First-principles data

dangling bond on a Ga atom back-bonded to two As and one O, near the interface between Al2O3 and GaAs(001) terminated by Ga, 0.5 Å into the GaAs from interface 2, the lower cation-terminated (001) face of GaAs against Al2O3, total charge 0, reaction: Ga-H → bare Ga + H in a nearby bond / RPBE (remark: one path at one site in one model; not checked against measurements) / forward barrier height 2.18 eV / energy of the transition state relative to the final state 0.19 eV / reaction energy, ΔE 1.98 eV